Computed values

Within B3LYP-D4/C-PCM with no outer waters, the [Ga(C6H4O2)2(H2O)]⁻ anion in water (trigonal bipyramidal, singlet, ligand bound by 4 phenolic O; ligand, in any protonation state: catecholate) is found to have a shortest bond length from Ga to the ligand's phenolic O of 1.910 Å, a longest bond length from Ga to the ligand's phenolic O of 1.938 Å and a bond length from Ga to water of 2.054 Å.